parawollastonite (CaSiO3) [P21/c, monoclinic] by DD-r²SCANH → excess of the least direct gap over the band gap by DD-r2SCANH 0.03 eV
tetragonal CaIn5Pb2 [P4/mmm, tetragonal] by DFT (PBEsol) → energy of formation -0.15 eV/atom
rhombohedral KNaTaWO6 [R3m, rhombohedral] by DFT (PBEsol) → shear modulus 120 GPa, Young's modulus 303 GPa
orthorhombic RbCu2TaTe4 [Pma2, orthorhombic] by r2SCAN meta-GGA → volume 34.9 Å³/atom
tetragonal Nb2N [I41/amd, tetragonal] by DFT (PBEsol) → density 8.46 g/cm³, energy above competing phases 100 meV/atom, states at Fermi level 0.53 per eV per atom; vs experiment: Nb2N (hexagonal close-packed, P63/mmc): density 8.08 g/cm³ (pycnometry)
rhombohedral Mg3Hf2N4 [R-3m, rhombohedral] by r²SCAN, for the best-conducting or the mean polarisation (remark: above a zero of ε1 at 1.91 eV that is too damped to count) → energy of the lowest plasmon for the best-conducting or the mean polarisation 16.27 eV
cubic MnTaTe [F-43m, cubic] by r2SCAN meta-GGA → electronic permittivity by r2SCAN 23.23
GeSbSe [Pnna] by HSE06+D3 → calculated band gap 1.70 eV
(1 2 0) tetragonal MgBe4Se5 surface [I-4, tetragonal] by r2SCAN meta-GGA → surface energy 0.51 J/m2
rhombohedral Ba3BiFeTi3O12 [R3m, rhombohedral] by r²SCAN+U → density 6.45 g/cm³, energy above competing phases 7 meV/atom
rhombohedral LiMnF3 [R3c, rhombohedral] by r²SCAN+U → shear modulus 32 GPa, Young's modulus 82 GPa
triclinic TaSb3O8 [P-1, triclinic] by r²SCAN+rVV10 → shear modulus 75 GPa, Young's modulus 178 GPa
trigonal Bi2Te3 [P-3m1, trigonal], temperature: 600, bands: hse06, doping: 19 by Boltzmann transport at a constant relaxation time (r²SCAN's bands fitted to HSE06's, with spin-orbit coupling) → Seebeck coefficient with 10¹⁹ electrons per cm³ at 600 K from the bands alone -111 μV/K, conductivity mass with 10¹⁹ electrons per cm³ at 600 K 0.18 mₑ, complexity factor with 10¹⁹ electrons per cm³ at 600 K 1.9, peak power factor with electrons at 600 K for 10 fs 6.8 μW/(cm K²), peak power factor with electrons at 600 K for 10 fs along the best axis 10.3 μW/(cm K²), ratio of the best axis's peak power factor with electrons at 600 K to the worst axis's at that doping 1000
Al [P63/mmc] by r2SCAN meta-GGA → mean ε2 of the transitions between bands from 800 to 2500 nm 96.4, mean absorption of a small sphere in water from 700 to 1350 nm 0.7 μm² per μm³, mean absorption of a small sphere in water from 400 to 700 nm 2.7 μm² per μm³
(1 0 0) triclinic Al6WO12 surface [P1, triclinic] by r2SCAN meta-GGA (remark: may be polar) → surface energy 1.65 J/m2
Hf2IrAl3 [Ama2] by r2SCAN meta-GGA → shear modulus 99 GPa, Young's modulus 247 GPa